Within r²SCAN, calibrated, SnSb2F12 in Pa-3 is found to have an IS (119Sn) of 4.74 mm/s.

RhSn3F3 in R-3c was studied in r²SCAN+rVV10, calibrated, where its IS (119Sn) equals 2.64 mm/s.

LaPb₂SSe₄SnTl in No. 160 (element: Sn) was studied in r²SCAN, calibrated, where its IS (119Sn) equals 3.77 mm/s.

CoF₃Sn₃ in No. 204 was studied in r²SCAN+rVV10, calibrated, where its IS (119Sn) equals 2.53 mm/s.

Cs₂F₄H₂Sn in No. 139 was studied in r²SCAN+rVV10, calibrated, where its IS (119Sn) equals 0.77 mm/s.